Simulation summary

1. Cd4MnS5 [Cm], neutral S-site vacancy (V_{S}) (site 1 of 5), 30 atoms per supercell: PBEsol mean outward relaxation of the nearest neighbours around the defect -0.421 Å, maximum host-atom displacement 0.681 Å
2. Pt2Ni6GeSi3 [Pm], neutral Pt-site vacancy (V_{Pt}) (next to 7 Ni, 1 Pt and 5 Si), 24 atoms per supercell: PBEsol mean outward relaxation of the nearest neighbours around the defect -0.064 Å, maximum host-atom displacement 0.297 Å
3. WMoN2 [Pmm2], neutral N-site vacancy (V_{N}) (next to 4 Mo and 2 W), 32 atoms per supercell: PBE mean outward relaxation of the nearest neighbours around the defect -0.004 Å, maximum host-atom displacement 0.080 Å
4. W2Mo2S5Se3 [P3m1], neutral antisite Se on the S sublattice (Se_{S}) (site 3 of 5), 36 atoms per supercell: r2SCAN+D3(BJ) mean outward relaxation of the nearest neighbours around the defect 0.040 Å, maximum host-atom displacement 0.046 Å
5. Si3GeO8 [P1], neutral antisite Ge on the Si sublattice (Ge_{Si}) (site 2 of 3), 24 atoms per supercell: r2SCAN mean outward relaxation of the nearest neighbours around the defect 0.089 Å, maximum host-atom displacement 0.484 Å
6. vacancy-ordered double perovskite Rb2WCl6, neutral W-site vacancy (V_{W}), 36 atoms per supercell: r2SCAN mean outward relaxation of the nearest neighbours around the defect 0.491 Å, maximum host-atom displacement 0.531 Å
7. Na14Mn2O9 [P-3], neutral Na-site vacancy (V_{Na}) (site 3 of 3), 25 atoms per supercell: r2SCAN (remark: doubtful: the result may have an error that comes from the set-up or the analysis) mean outward relaxation of the nearest neighbours around the defect -0.061 Å
8. Ti2AgIn [P4mm], neutral In-on-Ti antisite (next to 2 Ag, 4 In and 8 Ti), 32-atom cell: LDA mean outward relaxation of the nearest neighbours around the defect 0.038 Å, maximum host-atom displacement 0.101 Å
9. SiGe [Cm], neutral Si vacancy (site 6 of 6), 36-atom cell: PBEsol mean outward relaxation of the nearest neighbours around the defect -0.368 Å, maximum host-atom displacement 0.438 Å
10. GeSi2N4 [Pm], neutral N vacancy (site 2 of 8), 28-atom cell: PBEsol mean outward relaxation of the nearest neighbours around the defect -0.110 Å, maximum host-atom displacement 0.331 Å
11. WMoO6 [P4cc], neutral Mo-on-W antisite, 32-atom cell: PBEsol mean outward relaxation of the nearest neighbours around the defect -0.009 Å, maximum host-atom displacement 0.015 Å
12. BP [Imm2], neutral P-site vacancy (V_{P}), biaxial ε_∥ = -1.2% on (110), 32 atoms/cell: PBEsol mean outward relaxation of the nearest neighbours around the defect 0.087 Å, maximum host-atom displacement 0.117 Å